Computed values

RhV$_2$ [Fd$\bar{3}$m] by rSCAN => calculated bandgap 0.00 eV
SbSc$_2$Te [P4/mmm] by DFT (LDA) => calculated bandgap 0.00 eV
Ba$_3$FeNb$_2$O$_9$ [P$\bar{3}$m1] by DFT (LDA) => calculated bandgap 0.00 eV
InBN2 [P-4m2], +1.5% biaxial strain in the (110) plane, other dimensions held by TPSSh => calculated bandgap 1.28 eV
K3LuBr6 [C2/m], on the lattice of K3LaBr6 by RS-DDH => calculated bandgap 7.01 eV
ordered Hf$_{0.5}$Ti$_{1.5}$Zr$_2$N [Fmmm] by HSE03 => calculated bandgap 0.00 eV
PPtY [P$\bar{6}$m2] by MS0 => calculated bandgap 0.00 eV
HfN$_6$Nb$_3$Ti$_2$ [P3m1] by DFT-PBEsol => calculated bandgap 0.00 eV
GeNiZr [P$\bar{6}$2m] by DFT-HSE06 => calculated bandgap 0.00 eV
Cd$_2$Mg$_3$S$_2$Se$_4$Zn [P1] by DFT-HSE06 => calculated bandgap 2.81 eV
Ca4GeAs [P4/mmm], on the lattice of Ca4SnAs by HISS => calculated bandgap 0.00 eV
Nb4TaMo3 [P4/mmm] by WC => calculated bandgap 0.00 eV
ZrTiAg [P4/mmm], on the lattice of ZrTiCu by optB86b-vdW => calculated bandgap 0.00 eV
ordered Al$_{0.5}$Ga$_{1.5}$PBi [C2] by B3LYP => calculated bandgap 0.98 eV
CaLa2Ga3 [P4/mmm], -1.2% uniaxial strain along [001] by DFT (LDA) => calculated bandgap 0.00 eV
CaK$_4$Se$_2$SnTe$_2$ [Pm], with the lattice vectors of K$_4$SnPbSe$_2$Te$_2$ by DFT-PBEsol => calculated bandgap 1.26 eV
Hg$_2$S$_4$Se$_3$Zn$_5$ [R3m] by B3LYP => calculated bandgap 1.02 eV
H$_2$SZr [R3m] by DFT-r2SCAN => calculated bandgap 0.46 eV
Cu$_2$GeMgTe$_4$ [I$\bar{4}$2m] by HISS => calculated bandgap 1.33 eV
N$_6$Ru$_3$Ta$_2$V [P$\bar{6}$m2], with the lattice vectors of Ta$_2$Nb$_3$VN$_6$ by DFT-HSE06 => calculated bandgap 0.00 eV
ordered HfSSe$_{0.5}$Te$_{0.5}$ [P3m1] by LDA+SOC => calculated bandgap 0.00 eV
FLi$_2$O$_2$Rh [P$\bar{3}$m1] by DFT-HSE06 => calculated bandgap 3.75 eV
ordered Sn$_{0.5}$Si$_{0.5}$O$_2$ [I$\bar{4}$] by optB88-vdW => calculated bandgap 3.08 eV
Al$_3$PdRh$_2$Zr$_3$ [P$\bar{6}$2m] by DFT-HSE06 => calculated bandgap 0.00 eV